Calculated properties

Mg2TeS (space group I-42d); r²SCAN and r²SCAN+rVV10; refractive index for light polarized perpendicular to the c axis: 2.124; refractive index nc (E ∥ c): 2.130
YWN3 (space group No. 15), n-type conduction; r²SCAN + spin-orbit coupling; peak τ-scaled power factor σS²/τ at 300 K: 15 ×10¹⁰ W/(m K² s); peak τ-scaled power factor σS²/τ at 600 K: 21 ×10¹⁰ W/(m K² s); peak τ-scaled power factor σS²/τ at 900 K: 25 ×10¹⁰ W/(m K² s)
MgGa2Te2Se2 (space group No. 1); r²SCAN+rVV10 and r²SCAN; largest squared electromechanical coupling factor for thickness-shear vibration: 0.9 %; maximum clamped-film piezoelectric constant e31,f: 0.14 C m⁻²; maximum piezoelectric energy-harvesting figure of merit (FOM): 0.22 GPa
LaHfF7 (space group No. 4); r2SCAN (remark: signs depend on the cell's orientation); r22^ion: -0.49 pm/V; r32^ion: -0.31 pm/V; r52^ion: -0.19 pm/V; r43^ion: -0.19 pm/V; r61^ion: -0.10 pm/V; r12^ion: -0.08 pm/V
Al2Se2S (space group No. 44), at 300 K; r²SCAN+rVV10; κph: 13 W m⁻¹ K⁻¹; isotopically pure lattice thermal conductivity: 14 W m⁻¹ K⁻¹; κ_lat (grain size 100 nm): 7.3 W m⁻¹ K⁻¹; lattice thermal diffusivity (D_lat): 8.5 mm²/s; CV/V: 1.53 MJ/(m³ K); specific-heat-weighted anharmonic phonon linewidth in percent of frequency: 0.77
Sc2TeSe2 (space group No. 71); HSE06 + spin-orbit coupling; intrinsic a-axis conductivity normalised by the relaxation time τ at 600 K: 8.4e-05 ×10¹⁸ per Ω m s; intrinsic a-axis conductivity normalised by the relaxation time τ at 900 K: 0.0068 ×10¹⁸ per Ω m s; relaxation-time-normalized electrical conductivity of the undoped crystal parallel to the b axis at 600 K: 4.6e-05 ×10¹⁸ per Ω m s; relaxation-time-normalized electrical conductivity of the undoped crystal parallel to the b axis at 900 K: 0.0039 ×10¹⁸ per Ω m s; σcc/τ at zero doping and T = 600 K: 5e-05 ×10¹⁸ per Ω m s; σcc/τ at zero doping and T = 900 K: 0.0044 ×10¹⁸ per Ω m s
scacchite (manganese(II) chloride) (space group No. 166), at 300 K; r²SCAN+U+rVV10; median mean free path of heat-carrying phonons: 15 nm; v_median of heat-carrying phonons: 2.5 km s⁻¹; thermal-conductivity-weighted median phonon lifetime: 5.3 ps
HoPdBi (space group F-43m), holes; HSE06; thermoelectric power at 300 K and a carrier density of 1e+18 cm⁻³: 376 μV K⁻¹; thermoelectric power at 300 K and a carrier density of 1e+19 cm⁻³: 204 μV K⁻¹; thermoelectric power at 300 K and a carrier density of 1e+20 cm⁻³: 65 μV K⁻¹
layered perovskite strontium orthotitanate, n-type conduction; r²SCAN + spin-orbit coupling; peak τ-scaled power factor σS²/τ at 300 K: 9.3 ×10¹⁰ W/(m K² s); peak τ-scaled power factor σS²/τ at 600 K: 18 ×10¹⁰ W/(m K² s); peak τ-scaled power factor σS²/τ at 900 K: 26 ×10¹⁰ W/(m K² s)
ZrCuGeAs (space group No. 129); r2SCAN; max. phonon frequency: 238 1/cm; average phonon wavenumber: 165 1/cm; Debye temperature θD from the average phonon frequency: 317 K; largest frequency gap in the phonon band structure: 0 1/cm; zero-point energy: 30.7 meV atom⁻¹; isochoric specific heat capacity (298 K): 0.312 J g⁻¹ K⁻¹
Y3InO6 (space group R-3), holes; r²SCAN + spin-orbit coupling; peak τ-scaled power factor σS²/τ at 300 K: 17 ×10¹⁰ W/(m K² s); peak τ-scaled power factor σS²/τ at 600 K: 23 ×10¹⁰ W/(m K² s); peak τ-scaled power factor σS²/τ at 900 K: 24 ×10¹⁰ W/(m K² s)
Ba2CaIn2O6 (space group No. 139); r2SCAN; strongest infrared line wavenumber: 603 1/cm; infrared intensity IIR of the strongest IR-active phonon: 1791 km/mol; total infrared absorption intensity: 7322 km/mol; highest longitudinal-optic (LO) polar mode frequency: 669 1/cm
Li2PO2N (space group Cmc21); r2SCAN; √⟨u²⟩ per Cartesian component for Li at 298 K: 0.102 Å; √⟨u²⟩ per Cartesian component for P at 298 K: 0.060 Å; √⟨u²⟩ per Cartesian component for O at 298 K: 0.081 Å; √⟨u²⟩ per Cartesian component for N at 298 K: 0.075 Å
huntite-type YAB, at 600 K; r2SCAN; lattice thermal conductivity κL of an individual 100 nm crystallite along the a axis: 4.7 W m⁻¹ K⁻¹; lattice contribution to the thermal conductivity along b within one grain of size 100 nm: 4.7 W m⁻¹ K⁻¹; lattice contribution to the thermal conductivity along c within one grain of size 100 nm: 4.3 W m⁻¹ K⁻¹
Ba2GeSe2S2 (space group P21/m); r²SCAN+rVV10; shortest Ge–S bond length: 2.21 Å; shortest Ge–Se bond length: 2.35 Å; shortest Ba–S bond length: 3.19 Å
Y2HfO5 (space group No. 62), at 300 K; r2SCAN; phonon frequency below which 50% of the heat is carried for a grain size of 100 nm: 80 1/cm; phonon frequency below which 90% of the heat is carried for a grain size of 100 nm: 202 1/cm
molybdenum ditelluride (space group No. 187); r²SCAN+rVV10 and r²SCAN; Raman shift Δν̃ of the most intense peak: 178 1/cm; integrated intensity of the strongest Raman line as a percentage of the total: 91; Raman efficiency of the strongest peak: 7900 ×10⁻⁹ per cm per sr; Raman scattering efficiency integrated over the whole spectrum: 8700 ×10⁻⁹ per cm per sr; average electronic dielectric constant: 15.18; vs experimental value: MoTe2 (2H, P63/mmc): electronic permittivity = 8.4 (along c, 77 K, derived from reflectance at 1.6 um, liquid-nitrogen temperature)
m-zirconia; r2SCAN; formation enthalpy: -3.74 eV per atom; vs experimental value: formation enthalpy = -258.5 kcal/mol, or -3.737 eV/atom (monoclinic, 298 K)
Fe2Co3 (space group No. 139); r2SCAN; root-mean-square displacement of iron along the c axis at 298 K: 0.059 Å; u_rms of Fe perpendicular to c at 298 K: 0.058 Å; root-mean-square displacement of cobalt along the c axis at 298 K: 0.058 Å; u_rms of Co perpendicular to c at 298 K: 0.060 Å
yttrium molybdate (space group No. 32); r2SCAN; rms displacement of O along the a axis at 298 K: 0.127 Å; u_rms(O) along b at 298 K: 0.129 Å; root-mean-square displacement of oxygen along the c axis at 298 K: 0.128 Å
calcium magnesium metasilicate (space group No. 15); r2SCAN; high-frequency dielectric constant ε∞: 2.64; ionic dielectric constant ε_ion: 3.99; refractive index: 1.63; birefringence magnitude: 0.026; normal-incidence reflectivity from ε∞: 0.057; optical polarizability: 10.6 Å³ per formula unit; vs experimental value: refractive index = 1.69 (diopside, single crystal, at 589 nm, mean of principal indices), size of the birefringence = 0.029 (diopside, at 589 nm)
Li6CoCl8 (space group No. 225); r²SCAN+U; √⟨u²⟩ per Cartesian component for Li at 298 K: 0.165 Å; √⟨u²⟩ per Cartesian component for Co at 298 K: 0.110 Å; √⟨u²⟩ per Cartesian component for Cl at 298 K: 0.117 Å
sodium chromate (space group No. 63), n-type conduction; r²SCAN + spin-orbit coupling; peak τ-scaled power factor σS²/τ at 300 K: 13 ×10¹⁰ W/(m K² s); peak τ-scaled power factor σS²/τ at 600 K: 19 ×10¹⁰ W/(m K² s); peak τ-scaled power factor σS²/τ at 900 K: 18 ×10¹⁰ W/(m K² s)
La3ONSe2 (space group No. 12), at 300 K; r2SCAN; phonon frequency below which 50% of the heat is carried for a grain size of 100 nm: 64 1/cm; phonon frequency below which 90% of the heat is carried for a grain size of 100 nm: 162 1/cm